DFT results

Q: What does r2SCAN ΔSCF on r2SCAN+rVV10 geometries give for a W atom (bonded to 6 F, and to Mo of the surface) of intact adsorbed WF6 on clean (110) surface of molybdenum (coverage 0.89 per nm²) (remark: not checked against measurements; partly dissociated, with a bond stretched by over 18%; at best metastable, as a reacted form is lower; less sure for a transition metal in a compound)?
A: The work-function-corrected W 4f7/2 binding energy shift vs. W with 6 bonded F neighbours in WF$_6$ vapour (Φ of the adsorbate-free surface added) is -7.73 eV, the initial-state W 4f7/2 CLS vs W bonded to 6 F in WF$_6$(g), after adding Φ of the adsorbate-free surface is -3.41 eV and the core-hole screening part of ΔE$_B$(W 4f7/2) relative to W coordinated by 6 F in WF$_6$(g), with the adsorbate-free work function Φ added is -4.32 eV.

Q: What does PBE0-D3(BJ) give for the gas-phase reaction [AlMe2(NH2)]2 → 2 AlMe2(NH2) (remark: not checked against measurements)?
A: The Δ$_{diss}$H(298 K) is 240.0 kJ/mol and the ΔS(298 K, 1 bar) for the reaction is 205 J/(mol K).